ordered Hg0.5Cd0.5S (space group Pmn21, no. 31), S_Hg by r2SCAN+rVV10 with HSE06 band edges (remark: further charges may be stable) => transition level above valence band (+2/+1) 0.24 eV, transition level below conduction band (+2/+1) 1.00 eV, transition level above valence band (+1/0) 0.58 eV, transition level below conduction band (+1/0) 0.66 eV
PtS2 (space group R-3m, no. 166), Pt_i, in the growth that favours it most by r2SCAN+rVV10 with HSE06 band edges => formation energy with Fermi level in mid gap 1.89 eV
(001)-oriented AuSbTe surface (space group C2/c, no. 15), top layer Sb, then Au by r2SCAN+rVV10 => surface energy 0.71 J/m²
(11-20)-oriented stillwellite-type BaBAsO5 surface, top layer 2 O, then 2 O, Ba2As2, 2 O, B (out of BaBAs), O, 2 O, half a plane of O and 2 B, from the bulk band edges by HSE06 => ionization potential 8.08 eV